We ran vdW-DF3-opt2 on orthorhombic Ta2WMo3 (space group Amm2, orthorhombic) and found that its DOS within ~0.2 eV of E_F is 0.509 states/eV per atom.
We ran r2SCAN+D3(BJ) on trigonal HfSnSe2Te2 (space group P-3m1, trigonal) (uniaxial strain ε = -3.6% along [0001]) and found that its DOS within ~0.2 eV of E_F is 0.137 states/eV per atom, its ΔE vs. the undeformed cell is 4.078 meV atom⁻¹ and its stress along the uniaxial loading direction (positive for tension) is -1.324 GPa.
When LuAu2In2 (space group I4/mmm) is calculated with HSE06 hybrid DFT (remark: doubtful), the DOS within ~0.2 eV of E_F is 0.354 states/eV per atom.
When orthorhombic Ti2AgB2 (space group Cmmm, orthorhombic) is calculated with DFT (PBEsol), the DOS within ~0.2 eV of E_F is 0.475 states/eV per atom, the shear modulus (VRH average) is 107.5 GPa, the E_VRH is 268.8 GPa, the Poisson's ratio (Hill) is 0.250, the longitudinal sound speed in the polycrystalline material is 7.074 km s⁻¹ and the S-wave velocity of the polycrystalline material is 4.085 km s⁻¹.
When tetragonal WTi2Al (space group P42/mmc, tetragonal) is calculated with DFT-LDA, the DOS within ~0.2 eV of E_F is 1.502 states/eV per atom.
We ran SG4 on cubic Ag7Cu (space group Fm-3m, cubic) and found that its DOS within ~0.2 eV of E_F is 0.287 states/eV per atom.
When Hg2Cu3 (space group C2/m) is calculated with BEEF-vdW, the DOS within ~0.2 eV of E_F is 0.309 states/eV per atom.
When cubic TaNbWMo (space group F-43m, cubic) is calculated with TM, the DOS within ~0.2 eV of E_F is 0.663 states/eV per atom and the Fermi-surface average of v_F is 7.122 10⁵ m/s.
We ran LDA (VWN) on PdGe (space group P213) (remark: doubtful: the average over energy may be far from the value at the Fermi level itself, and can even change the other way) and found that its DOS within ~0.2 eV of E_F is 0.292 states/eV per atom.
When trigonal TaNbSi3C5 (space group P3m1, trigonal) (6 GPa) is calculated with HSE06 hybrid DFT (remark: doubtful: the average over energy may be far from the value at the Fermi level itself, and can even change the other way), the DOS within ~0.2 eV of E_F is 0.255 states/eV per atom.
We ran HSE06 hybrid DFT on rhombohedral Ga3Al2N4P (space group R3m, rhombohedral) and found that its DOS within ~0.2 eV of E_F is 0.049 states/eV per atom.
We ran HSE03 on rhombohedral Ag5In (space group R32, rhombohedral) and found that its DOS within ~0.2 eV of E_F is 0.258 states/eV per atom.